Simulation summary

Within vdW-DF2, PbGe3SSe3 in Cm (-2.25% uniaxial strain along [010], other dimensions held) is found to have an elastic strain energy of 3.190 meV/atom and a uniaxial tensile stress (negative in compression) of -1.552 GPa.

Within GGA-PBEsol, hexagonal Pb3 Pd2 in P6$_3$/mmc, #194 is found to have an elastic tensor component C$_{33}$ of 117.6 GPa, an elastic tensor component C$_{44}$ of 30.95 GPa, a ν (Hill average) of 0.374, a polycrystalline longitudinal sound velocity of 3.095 km s⁻¹, a polycrystalline transverse sound velocity of 1.387 km s⁻¹ and a Debye temperature Θ$_D$ from the average sound velocity of 162.6 K.

Within PET-OMat-S (machine-learned potential), orthorhombic Ga1 Mg1 Pd4 Zn2 in Amm2, #38 is found to have a heat of formation of -0.63 eV/atom.

tetragonal Ge1 Sb2 Te4 in I$\bar{4}$m2, #119 was studied in r²SCAN, where its crystallographic density D$_x$ equals 6.165 g/cm³, its average nearest-neighbor distance equals 3.009 Å, its lattice parameter along the a axis equals 6.080 Å, its c lattice constant equals 12.04 Å and its average distance from the Te site to its first coordination shell equals 3.035 Å. In the lab, Ge1 Sb2 Te4 (stable, layered, R-3m) shows a density of 6.467 g/cm³ (calculated from lattice parameters).

SrPd2SnP in I4mm was studied in MS0, where its average DOS within approximately ±0.2 eV of the Fermi level equals 0.430 states/eV per atom.

Within rev-vdW-DF2, H2NiO2 in P-3m1 is found to have a bulk modulus B$_0$ of 65 GPa. When it is measured, the bulk modulus is 88 GPa.

Within HSE06, BaCaMn4As4 in Pm (+2% biaxial strain in the (001) plane) is found to have a calculated band gap of 0.00 eV.

Within GGA-PBEsol, monoclinic Al3 As2 B1 P2 in Pm, #6 (remark: doubtful) is found to have a direction-averaged hole mass m$_h$ (harmonic mean) of 0.416 mₑ.

Within CHGNet 0.3.0 (machine-learned potential), monoclinic ordered Ge$_{0.75}$Si$_{0.25}$ in P2$_1$/m, #11 (+1% (001) biaxial strain) (remark: without LO-TO splitting) is found to have a top zone-centre optical mode of 364 cm⁻¹.

Within r²SCAN, hexagonal Be2 Hf1 in P6/mmm, #191 (+1.5% axial strain in the [11$\bar{2}$0] direction) (remark: without LO-TO splitting) is found to have a top zone-centre optical mode of 630 cm⁻¹.

Within r²SCAN, rhombohedral ordered Hg$_{0.4}$Cd$_{0.6}$S$_{0.6}$Te$_{0.4}$ in R3m, #160 is found to have a Hill shear modulus of 14.24 GPa, an E$_{Hill}$ of 38.95 GPa, an elastic tensor component C$_{11}$ of 72.87 GPa, an elastic tensor component C$_{12}$ of 38.47 GPa, an elastic tensor component C$_{13}$ of 34.72 GPa and an elastic tensor component C$_{33}$ of 81.31 GPa.

Within GGA-PBEsol, orthorhombic Cu4 Fr3 Rb1 in Pmmm, #47 is found to have a Hill shear modulus of 6.92 GPa, an E$_{Hill}$ of 17.14 GPa, a ν (Hill average) of 0.239, a polycrystalline longitudinal sound velocity of 1.859 km s⁻¹, a polycrystalline transverse sound velocity of 1.088 km s⁻¹ and a Debye temperature Θ$_D$ from the average sound velocity of 109.0 K.

Within rVV10, hexagonal Br3 H1 Si1 in P6$_3$, #173 (under an applied pressure of 4 GPa) (remark: without LO-TO splitting) is found to have a top zone-centre optical mode of 2294 cm⁻¹.

tetragonal Ba2 H2 Se1 in I4/mmm, #139 (+1.6% axial strain in the [100] direction) was studied in WC, where its electron band mass equals 0.43 mₑ.

Within AM05, hexagonal Ag3 Al2 Sr1 in P6/mmm, #191 (+3% axial strain in the [0001] direction) is found to have a volume per atom of 20.4 A^3/atom.

Within r²SCAN, monoclinic Mg3 N4 W1 in C2/m, #12 (+1% (001) biaxial strain) is found to have a direction-averaged hole mass m$_h$ (harmonic mean) of 0.823 mₑ, an elastic strain energy of 0.859 meV/atom and an avg. in-plane stress (+ = tension) of 1.288 GPa.

Within GGA-PBEsol, monoclinic Co2 Ni1 Pd1 in P2$_1$/m, #11 (lattice fixed to that of Co$_2$NiCu) is found to have a net magnetization of 1.06 μ_B/atom.

Within r²SCAN, tetragonal B1 Fe3 in I$\bar{4}$2m, #121 is found to have an average DOS within approximately ±0.4 eV of the Fermi level of 0.548 states/eV per atom, a spin polarization near the Fermi level of -28.76 % and a maximum local spin moment of 2.428 Bohr magnetons.

Within PET-OMat-S (machine-learned potential), monoclinic As1 Ba2 Ge1 Sb1 in P2$_1$/m, #11 is found to have a volume per atom of 35.3 A^3/atom.

KReF6 in Fm-3m (+2% uniaxial strain along [110]) was studied in PET-OMat-S (machine-learned potential), where its volume per atom equals 24.0 A^3/atom.

trigonal Cd1 Mg5 Te6 in P3m1, #156 was studied in mBEEF, where its volume per atom equals 34.0 A^3/atom.

Within GGA-PBEsol, monoclinic Co1 Mn1 Ni2 Pd2 in P2/m, #10 is found to have a crystallographic density D$_x$ of 10.01 g/cm³, an average nearest-neighbor distance of 2.523 Å, a lattice parameter along the a axis of 4.399 Å, a unit cell dimension b of 2.651 Å, a c lattice constant of 6.327 Å and a β angle of the conventional unit cell of 93.14 deg.

cubic Cl1 F1 H8 N2 in F$\bar{4}$3m, #216 (under an applied pressure of 7.5 GPa) was studied in r²SCAN, where its direction-averaged hole mass m$_h$ (harmonic mean) equals 1.480 mₑ.

tetragonal Ag2 Cu1 N1 Te4 in P$\bar{4}$2c, #112 was studied in GGA-PBEsol, where its volume per atom equals 24.5 A^3/atom.

tetragonal Cu1 Fe2 In1 Te4 in I$\bar{4}$2m, #121 was studied in MACE-MPA-0 (machine-learned potential), where its bulk modulus B$_0$ equals 46 GPa.

Within r²SCAN, monoclinic ordered Mg$_{0.5}$Zn$_{0.5}$S$_{0.5}$Se$_{0.5}$ in P2/m, #10 (under an applied pressure of 9 GPa) is found to have an average DOS within approximately ±0.2 eV of the Fermi level of 0.109 states/eV per atom.

Within PET-MAD-S 1.6 (machine-learned potential), MoPt in Pmma (+1.5% biaxial strain in the (001) plane) is found to have an elastic strain energy of 11.48 meV/atom and an avg. in-plane stress (+ = tension) of 7.894 GPa.

Within RPA@r2SCAN, tetragonal Ca1 N2 Zr1 in P4/mmm, #123 (ordering with P2/m symmetry, 67% of pairs unlike) is found to have a ΔE vs. R$\bar{3}$m order of 276.6 meV/atom.

orthorhombic ordered Cd$_{0.6}$Hg$_{0.4}$Se in Imm2, #44 was studied in r²SCAN, where its crystallographic density D$_x$ equals 6.441 g/cm³, its average nearest-neighbor distance equals 2.662 Å, its lattice parameter along the a axis equals 4.361 Å, its unit cell dimension b equals 21.76 Å, its c lattice constant equals 6.158 Å and its average nearest-neighbor distance at the 4-coordinate Se site equals 2.667 Å.

triclinic Pd1 S6 Zr2 in P$\bar{1}$, #2 was studied in SevenNet-0+D3(BJ) (machine-learned potential) (remark: doubtful: it relaxed to a cell whose proportions differ from the given one's by over 8%), where its Hill shear modulus equals 23.49 GPa, its E$_{Hill}$ equals 61.65 GPa and its ν (Hill average) equals 0.312.

trigonal Ba1 Fe1 O6 Rh1 in P312, #149 was studied in GGA-PBEsol (remark: doubtful; without LO-TO splitting), where its top zone-centre optical mode equals 658 cm⁻¹.

Within r²SCAN, PtI2Br in C2/c (-1% biaxial strain in the (001) plane) is found to have an elastic strain energy of 0.582 meV/atom and an avg. in-plane stress (+ = tension) of -0.263 GPa.